{"formula": "Mg5GaSn", "sg": "P4/mmm, tetragonal", "case": "In dopant on a Ga site (In_Ga), 1 out of 8", "xc": "TPSS", "remark": "doubtful", "density of states within about 0.4 eV of the Fermi energy [states/eV per atom]": 0.287}
{"formula": "Sr2AlGeP", "sg": "P21/m", "case": "(010) surface, 16.9 Å film", "xc": "HISS", "EA [eV]": 2.80}
{"formula": "Ni2AgAl3", "sg": "P4/mmm, tetragonal", "xc": "PBEsol", "incompressibility [GPa]": 144}
{"formula": "Sc3Te4", "sg": "Cmmm, orthorhombic", "case": "neutral Te vacancy (V_Te) (4-fold site), simulation box of 28 atoms", "xc": "PBEsol", "density of states within about 0.4 eV of the Fermi energy [states/eV per atom]": 0.546}
{"formula": "In3AlP2As2", "sg": "Cmm2, orthorhombic", "xc": "r2SCAN", "V/N [Å^3/atom]": 25.6}
{"formula": "Zr2Co2Au", "sg": "P4/mbm, tetragonal", "case": "(100) surface plane, 10.4-Å-thick slab", "xc": "r2SCAN", "mean nearest-neighbour distance [angstrom]": 2.560, "z_max − z_min of the slab's atomic positions [angstrom]": 8.950, "minimum nearest-neighbour distance [angstrom]": 2.484}
{"formula": "Au2Ag", "sg": "I4/mmm", "case": "(001) surface, 6.1 Å film", "xc": "PBEsol+D3", "electron work function [eV]": 4.83}
{"formula": "C3NH5Br", "case": "I dopant on a Br site (I_Br) in a sheet, 1 out of 4", "xc": "r2SCAN", "a [angstrom]": 5.686, "b lattice parameter [angstrom]": 9.011, "thickness d from the bottommost to the topmost atom [angstrom]": 4.113, "mean dopant-site bond length (CN = 3) [angstrom]": 2.443, "areal strain based on area per atom [%]": 2.488}
{"formula": "TaNi4Ga", "sg": "C2/m, monoclinic", "case": "(010) surface plane, 11.7-Å-thick slab", "xc": "PBEsol", "γ_surf [J/m²]": 2.67}
{"formula": "TiAl", "sg": "P3m1, trigonal", "case": "neutral Al vacancy (V_Al) (site 2 of 5), aluminum-rich, 40 atoms/cell", "xc": "HSE06", "remark": "doubtful: it includes the strain energy of another functional's geometry", "formation energy E_f [eV]": 0.93}
{"formula": "AuAg5In2", "sg": "Pbam, orthorhombic", "case": "neutral In antisite on the Ag site (In_Ag) (site 2 of 3), simulation box of 32 atoms", "xc": "LDA", "density of states within about 0.4 eV of the Fermi energy [states/eV per atom]": 0.297}
{"formula": "NiTi", "sg": "Pnma", "case": "(100) surface, 10.2 Å film", "xc": "r2SCAN", "mean nearest-neighbour distance [angstrom]": 2.467, "z_max − z_min of the slab's atomic positions [angstrom]": 9.360, "minimum nearest-neighbour distance [angstrom]": 2.435}
{"formula": "Ca6SnSiNF", "sg": "F-43m, cubic", "xc": "r2SCAN", "threshold energy for strong absorption (10 per micrometer) [eV]": 1.189, "optical reflectance for 589 nm light [%]": 36.34, "refractive index n (λ = 589 nm)": 3.492, "optical extinction coefficient at a wavelength of 589 nm": 1.328, "refractive index n (λ = 193 nm)": 0.903, "optical extinction coefficient at a wavelength of 193 nm": 1.676}
{"formula": "MgPd2As", "case": "(001) surface slab, thickness ≈ 8 Å, indices referred to the ordered cell, In substituted for the outermost Mg", "xc": "LDA", "density of states within about 0.2 eV of the Fermi energy [states/eV per atom]": 0.473}
{"formula": "Li2Al2SeTe3", "sg": "C2", "xc": "PBEsol", "θD from elastic constants [K]": 201.5}
{"formula": "BaLaPd2Ga2", "sg": "P-3m1, trigonal", "case": "Co dopant on a Pd site (Co_Pd), 1 out of 8", "xc": "MS0", "density of states within about 0.4 eV of the Fermi energy [states/eV per atom]": 0.756}
{"formula": "scheelite-type BaMoO4", "sg": "I41/a", "case": "Fe substituting for Mo, 1 in 4", "xc": "PBEsol", "a [angstrom]": 5.512, "c-axis lattice parameter [angstrom]": 12.74, "mean dopant-site bond length (CN = 4) [angstrom]": 1.648, "relative change in mean atomic volume [%]": -1.427}
{"formula": "MoSn5", "sg": "I4/mcm", "case": "(100) surface, 10.7 Å film", "xc": "HSE06", "density of states within about 0.2 eV of the Fermi energy [states/eV per atom]": 0.421}
{"formula": "anti-ReO3 Cu3N", "case": "Ir dopant on a Cu site (Ir_Cu), 1 out of 24", "xc": "optB86b-vdW", "remark": "doubtful: it includes the strain energy of another functional's geometry", "substitution energy [eV]": 1.80}
{"formula": "Cr2CoGaO6", "sg": "R3, rhombohedral", "xc": "PBEsol", "ΔHf [eV atom⁻¹]": -1.72}
{"formula": "Ga2B3N3As2", "sg": "Cm, monoclinic", "case": "Ge dopant on an As site (Ge_As) (3-fold site), 16.7% Ge doping", "xc": "r2SCAN", "a [angstrom]": 10.53, "b lattice parameter [angstrom]": 3.026, "c-axis lattice parameter [angstrom]": 7.754, "mean dopant-site bond length (CN = 3) [angstrom]": 2.026, "relative change in mean atomic volume [%]": -0.244}
{"formula": "Hf2PtAu", "case": "(001) surface slab, thickness ≈ 13 Å, indices referred to the ordered cell, Zr substituted for the outermost Hf", "xc": "PBEsol", "mean nearest-neighbour distance [angstrom]": 2.717, "thickness d from the bottommost to the topmost atom [angstrom]": 11.33, "minimum distance d_min from a substitution site to any atom in the rest of the slab [angstrom]": 2.651}
{"formula": "CV2", "sg": "P-3m1, trigonal", "xc": "HISS", "density of states within about 0.4 eV of the Fermi energy [states/eV per atom]": 0.322}
{"formula": "SnGe8Si3", "sg": "P3m1, trigonal", "case": "P dopant on a Ge site (P_Ge) (site 1 of 8), 1 out of 32", "xc": "r2SCAN+rVV10", "remark": "doubtful: the moment doesn't fit the electron count, so bands are partly filled on this k-mesh", "total magnetization of the cell [μB]": 0.556, "largest atomic spin magnetic moment [μB]": 0.046}